Simulation summary

[r2SCAN+rVV10] Si(100)-(2×1), with one H on each dimer atom, band of the C-H stretch of CH bonded to two C and Hf (5 modes per cell) at the reacting site after the step Si-H* + HfCp(NMe2)3 → Si-Hf(C5H5)(NMe2)2* + HNMe2, 1.2 nm² cell (remark: not checked against measurements; this method's intensities are noisy on Si and Ge, and weak ones by twofold or more; the product may have lower forms): infrared intensity (per cell, field normal to the surface) = 1.6 km/mol
[PBEsol] OH-terminated α-cristobalite SiO2(101) with 4.9 single Si-OH groups per nm², band of the Si-O stretch of OH bonded to Si (mixed with the motion of the slab's own bonds; the 2nd highest in wavenumber of 3 such; one mode per cell) at the reacting site after the step O-H* + Si(nPr)(OMe)3 → O-Si(nPr)(OMe)2* + MeOH, cell area 1.6 nm² (remark: not checked against measurements; the product may have lower forms; rough, from few k-points): infrared intensity (per cell, summed over both in-plane directions) = 130 km/mol